Substitutional Ar (Ir site) at the 1/2⟨110⟩ dislocation of 60° character in iridium (Ir) [Fm-3m] (slip vector 1/2⟨110⟩ on (111), line sense along ⟨110⟩, one defect per 8.1 Å of dislocation length) was studied in DFT (PBEsol), where its bulk value of the shortest Ar bond length equals 2.76 Å and its net charge on the argon atom from Löwdin population analysis, in the bulk equals 0.32 e.